First-principles data

crystal	space group	theory	remark	formation energy [eV atom⁻¹]
BaRaPb₂F₈	P4/mmm, no. 123	optB88-vdW	doubtful: it includes the strain energy of another functional's geometry	-3.33